a-InGaZnO4 (cooling rate 3 K/ps), In atom (bonded to 5 O; to 6 O without the defect; 2.41 Å from the defect) at an O vacancy (charge 0; the missing O was bonded to 1 In and 2 Ga; nearest metals Ga at 1.5 Å, Ga at 1.7 Å, In at 2.4 Å, In at 3.2 Å and Ga at 3.6 Å) by r2SCAN (remark: not checked against measurements; a learned potential made the glass; with the core hole its sign may differ) → initial-state In 1s binding-energy shift (relative to its element's mean in the defect-free film) 0.04 eV, initial-state In 1s binding-energy shift (relative to the same atom without the defect) 0.39 eV
amorphous indium gallium zinc oxide with an atomic ratio of In:Ga:Zn = 1:3:6, In atom (bonded to 5 O; 3.98 Å from the defect) at an O vacancy (charge +2; the missing O was bonded to 4 Zn; nearest metals Zn at 2.2 Å, Zn at 2.3 Å, Zn at 2.5 Å, Zn at 2.6 Å and Zn at 2.7 Å) by r2SCAN (remark: not checked against measurements; a learned potential made the glass; without the cell's charged background, about 0.2 eV higher per unit of positive charge; with the core hole its sign may differ) → initial-state In 1s binding-energy shift (relative to its element's mean in the defect-free film) 0.19 eV, initial-state In 1s binding-energy shift (relative to the same atom without the defect) 0.13 eV